r²SCAN+U predicts that Dy$_5$Mn$_2$O$_{12}$ (C2/m) has a Mn–O nearest-neighbor distance of 1.87 Å and a Dy–O nearest-neighbor distance of 2.27 Å. r²SCAN+U gives Na$_3$FeIn$_2$O$_6$ (C2/m) a formation energy per atom of -1.88 eV atom⁻¹. r²SCAN+U gives NiCoSnF$_6$ (P312) a shear modulus of 23.7 GPa, an E-modulus of 64.7 GPa, a Poisson's ratio ν of 0.36, a volumetric mass density of 4.63 g cm⁻³, an incompressibility K of 76.5 GPa and a universal anisotropy index A^U of 1.0. HSE06 predicts that In$_3$P (R$\bar{3}$m) has a calculated band gap E$_g$ of 0.00 eV. r²SCAN with spin–orbit coupling predicts that SrHg(SeO$_3$)$_2$ (R$\bar{3}$) has a valence-band spin splitting of 0.00 meV, a VB spin-splitting coefficient α of 0.00 eV Å, a SOC-induced conduction-band spin splitting of 0.00 meV and a spin-splitting strength α in the conduction band of 0.00 eV Å. r²SCAN predicts that Tm$_2$Rh$_3$Ge$_5$ (C2/c) has a C11 of 161 GPa, a C12 of 139 GPa, a C13 of 127 GPa, a C22 of 212 GPa, a C23 of 108 GPa and a C33 of 159 GPa. r²SCAN predicts that Co2RhGa4 (I4/mmm) has a ħω_p (intraband, unscreened) of 4.70 eV, a minimum unscreened plasma energy over polarizations of 4.09 eV, a lowest volume plasmon energy E$_p$ of 17.66 eV, a quasi-static Q$_{LSPR}$ (−ε$_1$/ε$_2$) at 633 nm of 0.08, a solar absorptance α$_s$ (opaque) of 43 % and a VLT (10 nm film) of 28 %. r²SCAN+U+rVV10 gives Cs$_2$RbNiCl$_6$ (Fm$\bar{3}$m) a net magnetization of 0.10 μB per atom. r²SCAN predicts that Sm$_2$O$_2$Te (I4/mmm) has a VB1–VB2 splitting of 1.10 eV. r²SCAN gives V$_7$Rh (I4/mmm) a formation energy per atom of -0.21 eV atom⁻¹. r²SCAN predicts that K3In(AsO4)2 (C2/m) has a volume of 15.3 Å³/atom. r²SCAN predicts that ScRh$_3$ (I4/mmm) has a volume-specific absorption cross-section σ$_{abs}$/V of a small sphere in H₂O (400–700 nm) of 12 μm²/μm³ and a volume-specific absorption cross-section σ$_{abs}$/V of a small sphere in H₂O (700–1350 nm) of 3.1 μm²/μm³. r²SCAN gives Ag$_6$AuIn (P4/mmm) an interband contribution to ε$_2$ at 0.5 eV of 106, an interband contribution to ε$_2$ at 0.75 eV of 44, an interband contribution to ε$_2$ at 1 eV of 23, an interband contribution to ε$_2$ at 1.25 eV of 13, an interband contribution to ε$_2$ at 1.5 eV of 8.5 and an interband contribution to ε$_2$ at 2 eV of 5.1. r²SCAN shifted to the HSE06 gap gives orthorhombic barium carbonate (Pnma) a n$_∞$ of 1.65, a high-frequency relative permittivity of 2.72, a refractive index n (λ = 589 nm) of 1.66, a static electronic birefringence of 0.145, a birefringence Δn at 589 nm of 0.152 and a ν$_d$ of 65. In experiments on it, the refractive index is 1.6 (witherite, powder, pigment, direction-averaged) and the size of the birefringence is 0.148 (witherite, single crystal, at 589 nm). r²SCAN gives Ca$_2$CuAu$_3$Ga$_4$ (P$\bar{4}$m2) a PDOS(E$_F$) of calcium 3d orbitals per eV per atom of Ca of 0.41, a PDOS(E$_F$) of copper 3d orbitals per eV per atom of Cu of 0.12, a PDOS(E$_F$) of gold 5d orbitals per eV per atom of Au of 0.11, a PDOS(E$_F$) of gallium 4s orbitals per eV per atom of Ga of 0.051 and a PDOS(E$_F$) of gallium 4p orbitals per eV per atom of Ga of 0.53. r²SCAN predicts that Sc$_3$InN$_2$ (P6$_3$/mmc) has a PDOS(E$_F$) of scandium 3d orbitals per eV per atom of Sc of 0.54, a PDOS(E$_F$) of indium 5s orbitals per eV per atom of In of 0.046, a PDOS(E$_F$) of indium 5p orbitals per eV per atom of In of 0.27 and a PDOS(E$_F$) of nitrogen 2p orbitals per eV per atom of N of 0.025. r²SCAN+U gives Ca$_2$HfVO$_6$ (P2$_1$/c) an average QTAIM charge of Ca of 1.60 e, an average QTAIM charge of Hf of 2.65 e, an average QTAIM charge of V of 2.25 e and an average QTAIM charge of O of -1.35 e. r²SCAN gives HfPo (P6$_3$/mmc) a density of states at the Fermi energy including spin-orbit interaction of 0.26 per eV per atom. r²SCAN gives C14 MgCo$_2$ an interband contribution to ε$_2$ at 3 eV of 8.7 and an interband contribution to ε$_2$ at 5 eV of 6.7. r²SCAN+rVV10 gives Ni2VTeSe2 (P21/m) a formation energy per atom of -0.50 eV atom⁻¹. r²SCAN gives La8Ge5Sb (I-4) a Drude plasma frequency of 1.30 eV, a root mean square (RMS) electron velocity on the Fermi surface of 1.59 ×10⁵ m/s, a ρλ of 51.7 ×10⁻¹⁶ Ω m², a minimum plasma frequency of 1.06 eV, a maximum plasma frequency of 1.69 eV and a figure of merit ρλ along the optimal transport axis of 33.7 ×10⁻¹⁶ Ω m². r²SCAN predicts that CsTlCeF$_6$ (P312) has a volume of 25.0 Å³/atom. r²SCAN+rVV10 gives C$_{13}$H$_{19}$F$_2$NO$_5$ (P$\bar{1}$) a VB1–VB2 splitting of 0.01 eV. r²SCAN+rVV10 predicts that Tl5AgBr2Cl4 (Amm2) has an EFG tensor eigenvalue V$_{zz}$ for Ag of -4.07 ×10²¹ V/m², an asymmetry parameter of the electric field gradient at Ag of 0.40, an EFG tensor eigenvalue V$_{zz}$ for Br of -6.12 ×10²¹ V/m², an asymmetry parameter of the electric field gradient at Br of 0.75, a size of the Br NMR quadrupolar coupling C$_Q$ of 45.6 MHz and a position of the highest-frequency peak in the bromine NQR spectrum of 24.9 MHz.